First-principles data

interstitial H near the interface of nitrided SiO2 on 4H-SiC(11-20), 0.2 Å into the 4H-SiC from interface 1, bonded to 1 N at charge +1, bonded to 1 Si at charge -1 / HSE06 (remark: one site in one model; this method missed its lab check) / isotropic H-1 hyperfine coupling constant of the atom with the largest spin density, charge state 0: 1158.9 MHz